With PET-OMat-S (machine-learned potential), we obtain for Cr substituting for Mn in MnNiGa (P63/mmc) (1 in 12) a substitution energy of 0.54 eV.
Calculations on the (110) surface of RuCo3Ni2 (Pmmm) (4.1 Å film) with DFT-r2SCAN yield a magnetic moment of 1.40 μB per atom.